Relaxed structures from a DFT study of MoF6 adsorbed on bare Al(111)

They can include metastable forms and reference structures, such as a clean host or a free molecule. Learned potentials proposed many of the starting structures, and made any amorphous part.

A slab (Al64F6Mo), relaxed in r2SCAN+rVV10 with the first 32 atoms held:
71
Lattice="11.281 0 0 -5.6405 9.7697 0 0 0 28" pbc="T T F"
Al 0 1.628 5
Al 2.82 1.628 5
Al 5.641 1.628 5
Al 8.461 1.628 5
Al -1.41 4.071 5
Al 1.41 4.071 5
Al 4.23 4.071 5
Al 7.051 4.071 5
Al -2.82 6.513 5
Al 0 6.513 5
Al 2.82 6.513 5
Al 5.641 6.513 5
Al -4.23 8.956 5
Al -1.41 8.956 5
Al 1.41 8.956 5
Al 4.23 8.956 5
Al 1.41 0.814 7.303
Al 4.23 0.814 7.303
Al 7.051 0.814 7.303
Al 9.871 0.814 7.303
Al 0 3.257 7.303
Al 2.82 3.257 7.303
Al 5.641 3.257 7.303
Al 8.461 3.257 7.303
Al -1.41 5.699 7.303
Al 1.41 5.699 7.303
Al 4.23 5.699 7.303
Al 7.051 5.699 7.303
Al -2.82 8.141 7.303
Al 0 8.141 7.303
Al 2.82 8.141 7.303
Al 5.641 8.141 7.303
Al 8.452 0.003 9.607
Al 11.265 0.01 9.602
Al 1.389 2.447 9.601
Al 7.046 2.445 9.604
Al 9.864 2.449 9.607
Al 4.215 2.451 9.598
Al -2.829 4.917 9.617
Al -0.008 4.913 9.616
Al 2.812 4.89 9.597
Al 5.625 4.895 9.598
Al -4.226 7.327 9.611
Al 1.382 7.32 9.616
Al 4.216 7.343 9.601
Al -2.818 9.766 9.611
Al -0.032 9.761 9.617
Al -1.419 7.332 9.752
Al -0.019 1.64 11.929
Al 8.45 1.635 11.928
Al 2.799 1.657 11.904
Al 5.625 1.655 11.907
Al -1.428 4.062 11.886
Al 1.415 4.058 11.899
Al 4.217 4.079 11.914
Al 7.02 4.071 11.908
Al 2.834 6.516 11.899
Al 5.605 6.518 11.904
Al -4.276 8.982 11.871
Al 1.409 8.976 11.886
Al 4.211 8.966 11.929
Al -2.892 6.489 12.123
Al 0.051 6.484 12.143
Al -1.426 9.031 12.124
F -0.034 6.532 13.948
F -2.772 6.645 13.934
F -1.502 8.849 13.936
Mo -1.404 7.322 15.345
F -1.634 5.638 16.01
F -0.065 8.365 16.013
F -2.682 8.054 16.511

A slab (Al64F6Mo), relaxed in r2SCAN+rVV10 with the first 32 atoms held:
71
Lattice="11.281 0 0 -5.6405 9.7697 0 0 0 28" pbc="T T F"
Al 0 1.628 5
Al 2.82 1.628 5
Al 5.641 1.628 5
Al 8.461 1.628 5
Al -1.41 4.071 5
Al 1.41 4.071 5
Al 4.23 4.071 5
Al 7.051 4.071 5
Al -2.82 6.513 5
Al 0 6.513 5
Al 2.82 6.513 5
Al 5.641 6.513 5
Al -4.23 8.956 5
Al -1.41 8.956 5
Al 1.41 8.956 5
Al 4.23 8.956 5
Al 1.41 0.814 7.303
Al 4.23 0.814 7.303
Al 7.051 0.814 7.303
Al 9.871 0.814 7.303
Al 0 3.257 7.303
Al 2.82 3.257 7.303
Al 5.641 3.257 7.303
Al 8.461 3.257 7.303
Al -1.41 5.699 7.303
Al 1.41 5.699 7.303
Al 4.23 5.699 7.303
Al 7.051 5.699 7.303
Al -2.82 8.141 7.303
Al 0 8.141 7.303
Al 2.82 8.141 7.303
Al 5.641 8.141 7.303
Al 2.798 0.009 9.593
Al 5.639 0.006 9.601
Al 11.254 0.003 9.611
Al 1.395 2.448 9.604
Al -1.422 2.463 9.617
Al 4.22 2.454 9.597
Al 7.039 2.465 9.592
Al -0.021 4.871 9.61
Al 2.799 4.893 9.602
Al 5.645 4.921 9.649
Al -1.437 7.33 9.601
Al 1.404 7.328 9.598
Al 4.24 7.321 9.634
Al 2.812 9.763 9.602
Al -2.8 4.894 9.687
Al 7.038 7.302 9.656
Al -0.033 1.628 11.924
Al 2.794 1.638 11.916
Al 5.625 1.645 11.923
Al 8.424 1.6 11.864
Al 4.174 4.046 11.885
Al 1.374 4.065 11.933
Al 7.026 4.075 11.928
Al 0.004 6.515 11.872
Al 2.787 6.499 11.924
Al -4.266 8.992 11.896
Al -1.408 9.014 11.88
Al 1.396 8.959 11.915
Al 4.209 8.956 11.948
Al -2.78 6.608 12.039
Al -1.422 4.055 12.152
Al 5.578 6.52 12.163
F -1.985 4.073 13.839
F 5.872 6.047 13.85
F -2.771 6.661 13.875
Mo 7.624 5.123 14.869
F 6.727 3.532 15.039
F -2.223 5.04 16.041
F 6.831 6.31 16.048

A slab (Al64F6Mo), relaxed in r2SCAN+rVV10 with the first 32 atoms held:
71
Lattice="11.281 0 0 -5.6405 9.7697 0 0 0 28" pbc="T T F"
Al 0 1.628 5
Al 2.82 1.628 5
Al 5.641 1.628 5
Al 8.461 1.628 5
Al -1.41 4.071 5
Al 1.41 4.071 5
Al 4.23 4.071 5
Al 7.051 4.071 5
Al -2.82 6.513 5
Al 0 6.513 5
Al 2.82 6.513 5
Al 5.641 6.513 5
Al -4.23 8.956 5
Al -1.41 8.956 5
Al 1.41 8.956 5
Al 4.23 8.956 5
Al 1.41 0.814 7.303
Al 4.23 0.814 7.303
Al 7.051 0.814 7.303
Al 9.871 0.814 7.303
Al 0 3.257 7.303
Al 2.82 3.257 7.303
Al 5.641 3.257 7.303
Al 8.461 3.257 7.303
Al -1.41 5.699 7.303
Al 1.41 5.699 7.303
Al 4.23 5.699 7.303
Al 7.051 5.699 7.303
Al -2.82 8.141 7.303
Al 0 8.141 7.303
Al 2.82 8.141 7.303
Al 5.641 8.141 7.303
Al 2.825 0.006 9.612
Al -1.413 2.463 9.586
Al 1.408 2.477 9.595
Al 4.206 2.472 9.574
Al 7.041 2.458 9.557
Al -2.797 4.934 9.649
Al 0.004 4.872 9.631
Al 5.626 4.899 9.572
Al 1.411 7.309 9.606
Al 4.2 7.3 9.62
Al 7.049 7.325 9.592
Al -0.054 9.75 9.604
Al 2.802 9.753 9.576
Al 5.636 9.758 9.575
Al 2.767 4.911 9.668
Al -1.464 7.353 9.688
Al 0.009 1.6 11.837
Al 8.412 1.573 11.82
Al 5.618 1.664 11.827
Al 6.995 4.071 11.838
Al 0.021 6.562 11.829
Al 1.418 8.98 11.847
Al 2.79 1.678 11.865
Al 4.2 4.073 11.881
Al 5.68 6.505 11.863
Al -4.227 8.935 11.87
Al 4.248 8.977 11.861
Al -1.486 3.943 11.995
Al 2.872 6.558 12.174
Al -1.415 9.03 12.202
Al 1.321 4.09 12.289
Al -2.789 6.485 12.283
F -1.624 3.775 13.846
F 2.947 6.488 13.854
F -1.46 9.068 13.884
Mo -0.587 5.556 13.995
F 1.051 4.249 14.078
F -2.517 6.332 14.079
F 0.299 6.944 14.842

A slab (Al64F6Mo, net moment 2 μB), relaxed in r2SCAN+rVV10 with the first 32 atoms held:
71
Lattice="11.281 0 0 -5.6405 9.7697 0 0 0 28" pbc="T T F"
Al 0 1.628 5
Al 2.82 1.628 5
Al 5.641 1.628 5
Al 8.461 1.628 5
Al -1.41 4.071 5
Al 1.41 4.071 5
Al 4.23 4.071 5
Al 7.051 4.071 5
Al -2.82 6.513 5
Al 0 6.513 5
Al 2.82 6.513 5
Al 5.641 6.513 5
Al -4.23 8.956 5
Al -1.41 8.956 5
Al 1.41 8.956 5
Al 4.23 8.956 5
Al 1.41 0.814 7.303
Al 4.23 0.814 7.303
Al 7.051 0.814 7.303
Al 9.871 0.814 7.303
Al 0 3.257 7.303
Al 2.82 3.257 7.303
Al 5.641 3.257 7.303
Al 8.461 3.257 7.303
Al -1.41 5.699 7.303
Al 1.41 5.699 7.303
Al 4.23 5.699 7.303
Al 7.051 5.699 7.303
Al -2.82 8.141 7.303
Al 0 8.141 7.303
Al 2.82 8.141 7.303
Al 5.641 8.141 7.303
Al 8.449 0.002 9.609
Al 11.265 0.009 9.603
Al 1.388 2.447 9.596
Al 7.047 2.445 9.603
Al 9.863 2.446 9.604
Al 4.216 2.454 9.591
Al -2.828 4.919 9.615
Al -0.01 4.916 9.613
Al 2.812 4.893 9.594
Al 5.627 4.897 9.596
Al -4.225 7.327 9.613
Al 1.38 7.321 9.617
Al 4.216 7.344 9.602
Al -2.816 9.764 9.614
Al -0.033 9.759 9.619
Al -1.419 7.332 9.77
Al -0.02 1.636 11.927
Al 8.448 1.632 11.928
Al 2.797 1.667 11.889
Al 5.628 1.664 11.897
Al -1.429 4.053 11.874
Al 1.415 4.058 11.891
Al 4.217 4.083 11.907
Al 7.02 4.072 11.904
Al 2.833 6.516 11.9
Al 5.606 6.517 11.906
Al -4.276 8.979 11.875
Al 1.407 8.973 11.895
Al 4.21 8.964 11.931
Al -2.894 6.488 12.139
Al -1.425 9.047 12.145
Al 0.053 6.482 12.156
F -0.062 6.456 13.937
F -2.738 6.581 13.938
F -1.513 8.959 13.925
Mo -1.406 7.358 15.347
F 0.119 8.243 15.892
F -2.808 8.076 16.344
F -1.491 5.795 16.36

A slab (Al64F6Mo, net moment 2 μB), relaxed in rev-vdW-DF2 with the first 32 atoms held:
71
Lattice="11.4311 0 0 -5.7155 9.8996 0 0 0 28.3724" pbc="T T F"
Al 0 1.65 5.066
Al 2.857 1.65 5.066
Al 5.716 1.65 5.066
Al 8.573 1.65 5.066
Al -1.429 4.125 5.066
Al 1.429 4.125 5.066
Al 4.286 4.125 5.066
Al 7.145 4.125 5.066
Al -2.857 6.6 5.066
Al 0 6.6 5.066
Al 2.857 6.6 5.066
Al 5.716 6.6 5.066
Al -4.286 9.075 5.066
Al -1.429 9.075 5.066
Al 1.429 9.075 5.066
Al 4.286 9.075 5.066
Al 1.429 0.825 7.4
Al 4.286 0.825 7.4
Al 7.145 0.825 7.4
Al 10.002 0.825 7.4
Al 0 3.3 7.4
Al 2.858 3.3 7.4
Al 5.716 3.3 7.4
Al 8.573 3.3 7.4
Al -1.429 5.775 7.4
Al 1.429 5.775 7.4
Al 4.286 5.775 7.4
Al 7.145 5.775 7.4
Al -2.857 8.249 7.4
Al 0 8.249 7.4
Al 2.858 8.249 7.4
Al 5.716 8.249 7.4
Al 11.429 0 9.732
Al -1.423 2.47 9.739
Al 1.42 2.47 9.722
Al 4.287 2.476 9.721
Al 7.155 2.468 9.737
Al 2.863 4.948 9.72
Al -2.85 4.977 9.745
Al 0.005 4.975 9.736
Al 5.716 4.952 9.724
Al -4.263 7.415 9.731
Al 1.41 7.408 9.74
Al 4.285 7.435 9.726
Al -2.836 9.882 9.732
Al -0.021 9.878 9.748
Al 2.862 9.894 9.742
Al -1.422 7.42 9.893
Al 2.869 1.66 12.05
Al -1.418 4.1 12.047
Al -4.283 9.071 12.034
Al 0.012 1.639 12.095
Al 8.59 1.636 12.113
Al 5.731 1.664 12.074
Al 1.461 4.096 12.052
Al 4.303 4.118 12.068
Al 7.143 4.106 12.076
Al 2.896 6.585 12.059
Al 5.717 6.586 12.059
Al 1.448 9.071 12.061
Al 4.299 9.065 12.098
Al -2.898 6.551 12.327
Al -1.409 9.143 12.341
Al 0.082 6.55 12.351
F -2.781 6.625 14.144
F -0.014 6.551 14.162
F -1.459 9.055 14.152
Mo -1.403 7.425 15.539
F 0.082 8.281 16.255
F -1.485 5.819 16.498
F -2.839 8.161 16.488

A slab (Al64F6Mo, net moment 2.1 μB), relaxed in vdW-DF2 with the first 32 atoms held:
71
Lattice="11.5698 0 0 -5.7849 10.0198 0 0 0 28.7168" pbc="T T F"
Al 0 1.67 5.128
Al 2.892 1.67 5.128
Al 5.785 1.67 5.128
Al 8.678 1.67 5.128
Al -1.446 4.175 5.128
Al 1.446 4.175 5.128
Al 4.338 4.175 5.128
Al 7.231 4.175 5.128
Al -2.892 6.68 5.128
Al 0 6.68 5.128
Al 2.892 6.68 5.128
Al 5.785 6.68 5.128
Al -4.338 9.185 5.128
Al -1.446 9.185 5.128
Al 1.446 9.185 5.128
Al 4.338 9.185 5.128
Al 1.446 0.835 7.49
Al 4.338 0.835 7.49
Al 7.231 0.835 7.49
Al 10.124 0.835 7.49
Al 0 3.34 7.49
Al 2.892 3.34 7.49
Al 5.785 3.34 7.49
Al 8.678 3.34 7.49
Al -1.446 5.845 7.49
Al 1.446 5.845 7.49
Al 4.338 5.845 7.49
Al 7.231 5.845 7.49
Al -2.892 8.349 7.49
Al 0 8.349 7.49
Al 2.892 8.349 7.49
Al 5.785 8.349 7.49
Al 1.459 2.496 9.84
Al 4.352 7.513 9.844
Al -5.763 10.007 9.839
Al -1.419 2.497 9.852
Al 4.35 2.492 9.88
Al 7.252 2.494 9.862
Al -2.862 5.044 9.878
Al 0.019 5.037 9.86
Al 2.906 5.008 9.866
Al 5.807 5.019 9.883
Al -4.289 7.499 9.863
Al -1.436 7.508 9.869
Al 1.427 7.486 9.869
Al -2.85 9.989 9.86
Al -0.017 9.976 9.883
Al 2.904 9.995 9.855
Al 0.051 1.63 12.224
Al 8.73 1.632 12.245
Al 1.5 4.131 12.232
Al -1.39 4.215 12.225
Al 2.952 6.656 12.242
Al -4.197 9.114 12.226
Al 1.416 9.108 12.247
Al 4.389 9.152 12.229
Al 2.936 1.634 12.255
Al 5.827 1.648 12.269
Al 4.393 4.158 12.262
Al 7.292 4.172 12.272
Al 5.861 6.675 12.269
Al -2.878 6.609 12.964
Al 0.166 6.57 12.983
Al -1.381 9.276 12.998
F 0.096 6.554 14.779
F -2.767 6.664 14.772
F -1.421 9.19 14.792
Mo -1.337 7.476 16.232
F 0.212 8.362 16.87
F -1.42 5.831 17.193
F -2.796 8.222 17.208

A slab (Al64F6Mo), relaxed in rev-vdW-DF2 with the first 32 atoms held:
71
Lattice="11.4311 0 0 -5.7155 9.8996 0 0 0 28.3724" pbc="T T F"
Al 0 1.65 5.066
Al 2.857 1.65 5.066
Al 5.716 1.65 5.066
Al 8.573 1.65 5.066
Al -1.429 4.125 5.066
Al 1.429 4.125 5.066
Al 4.286 4.125 5.066
Al 7.145 4.125 5.066
Al -2.857 6.6 5.066
Al 0 6.6 5.066
Al 2.857 6.6 5.066
Al 5.716 6.6 5.066
Al -4.286 9.075 5.066
Al -1.429 9.075 5.066
Al 1.429 9.075 5.066
Al 4.286 9.075 5.066
Al 1.429 0.825 7.4
Al 4.286 0.825 7.4
Al 7.145 0.825 7.4
Al 10.002 0.825 7.4
Al 0 3.3 7.4
Al 2.858 3.3 7.4
Al 5.716 3.3 7.4
Al 8.573 3.3 7.4
Al -1.429 5.775 7.4
Al 1.429 5.775 7.4
Al 4.286 5.775 7.4
Al 7.145 5.775 7.4
Al -2.857 8.249 7.4
Al 0 8.249 7.4
Al 2.858 8.249 7.4
Al 5.716 8.249 7.4
Al 2.87 0.001 9.729
Al -1.424 2.497 9.722
Al 1.428 2.514 9.716
Al 4.263 2.506 9.699
Al 7.139 2.487 9.685
Al 5.709 4.966 9.698
Al -4.283 7.42 9.707
Al 1.433 7.4 9.734
Al 4.25 7.393 9.748
Al -0.06 9.869 9.731
Al 2.839 9.876 9.71
Al 5.712 9.887 9.698
Al 0.009 4.937 9.769
Al -2.825 5.006 9.776
Al 2.802 4.98 9.778
Al -1.488 7.447 9.831
Al 0.029 1.611 12.005
Al 8.526 1.571 11.99
Al 2.833 1.7 12.014
Al 5.696 1.68 11.977
Al 4.243 4.139 12.036
Al 7.096 4.119 11.998
Al 5.779 6.587 12.017
Al 0.047 6.665 12.02
Al -4.244 9.028 12.021
Al 1.443 9.082 12.023
Al 4.32 9.088 12.021
Al -1.52 3.954 12.187
Al 2.935 6.638 12.425
Al -1.416 9.154 12.441
Al 1.312 4.161 12.506
Al -2.784 6.547 12.509
F -1.671 3.765 14.068
F 3.078 6.626 14.114
F -1.48 9.282 14.129
Mo -0.62 5.558 14.166
F 1.069 4.298 14.315
F -2.54 6.4 14.32
F 0.25 6.981 15.018

A slab (Al64F6Mo), relaxed in vdW-DF2 with the first 32 atoms held:
71
Lattice="11.5698 0 0 -5.7849 10.0198 0 0 0 28.7168" pbc="T T F"
Al 0 1.67 5.128
Al 2.892 1.67 5.128
Al 5.785 1.67 5.128
Al 8.678 1.67 5.128
Al -1.446 4.175 5.128
Al 1.446 4.175 5.128
Al 4.338 4.175 5.128
Al 7.231 4.175 5.128
Al -2.892 6.68 5.128
Al 0 6.68 5.128
Al 2.892 6.68 5.128
Al 5.785 6.68 5.128
Al -4.338 9.185 5.128
Al -1.446 9.185 5.128
Al 1.446 9.185 5.128
Al 4.338 9.185 5.128
Al 1.446 0.835 7.49
Al 4.338 0.835 7.49
Al 7.231 0.835 7.49
Al 10.124 0.835 7.49
Al 0 3.34 7.49
Al 2.892 3.34 7.49
Al 5.785 3.34 7.49
Al 8.678 3.34 7.49
Al -1.446 5.845 7.49
Al 1.446 5.845 7.49
Al 4.338 5.845 7.49
Al 7.231 5.845 7.49
Al -2.892 8.349 7.49
Al 0 8.349 7.49
Al 2.892 8.349 7.49
Al 5.785 8.349 7.49
Al -0.011 0.028 9.77
Al 2.913 0.021 9.822
Al 4.301 2.545 9.817
Al 1.375 2.595 9.751
Al 2.884 5.075 9.812
Al -1.423 7.461 9.845
Al 1.432 7.467 9.819
Al 4.363 7.503 9.801
Al 7.215 2.424 9.925
Al 10.078 2.52 9.877
Al -2.831 4.977 9.922
Al 5.836 5.063 9.904
Al -4.217 7.501 9.881
Al -0.065 9.949 9.889
Al 2.84 9.947 9.899
Al 0.048 5.059 10.219
Al 2.575 2.064 12.11
Al -4.251 9.368 12.115
Al 5.446 1.65 12.201
Al -0.273 1.711 12.184
Al 4.169 4.377 12.191
Al 4.521 9.098 12.155
Al 6.959 3.998 12.258
Al 6.164 6.813 12.28
Al 1.736 8.494 12.342
Al 8.357 1.169 12.402
Al 0.083 4.461 12.827
Al 3.592 6.742 13.442
Al -0.631 7.715 13.541
Al 9.238 3.4 13.6
Al 3.735 0.003 13.678
Al -3.269 6.24 13.757
F 0.923 4.673 14.424
Mo -1.143 5.408 14.952
F 3.715 6.811 15.126
F 3.339 0.503 15.248
F -0.077 7.262 15.218
F 9.404 3.493 15.391
F -3.172 6.161 15.563
